First-principles data

formula, system, method, result
ZrO₂ in the tetragonal P42/nmc phase, "epitaxially strained to the (011) plane of the polar phase at 0% biaxial strain, in its own lowest-energy orientation", r2SCAN+rVV10, average Bader charge of Zr 2.70 e; average Bader charge of O -1.35 e
"orthorhombic (oIII, Pca2_1) ZrO₂ with 1.56% of its oxygen sites left vacant without charge compensation", "(111) film, ε_biaxial = -2%, Zr₃₂O₆₃ per cell", r2SCAN+rVV10, average Bader charge of Zr 2.65 e; average Bader charge of O -1.34 e
tetragonal P42/nmc phase of ZrO₂ with 3.12% of the O sublattice left vacant without charge compensation, "lattice-matched to the (111) plane of the polar phase at -2% biaxial strain, in its own lowest-energy orientation, Zr₃₂O₆₂ supercell", r2SCAN+rVV10, average Bader charge of Zr 2.62 e; average Bader charge of O -1.35 e
Zr-doped antipolar orthorhombic Pbca HfO₂ with 75% of the cation sites occupied by Zr, "zero pressure, one Zr₂₄Hf₈O₆₄ SQS", r2SCAN+rVV10, average Bader charge of Zr 2.69 e; average Bader charge of Hf 2.73 e; average Bader charge of O -1.35 e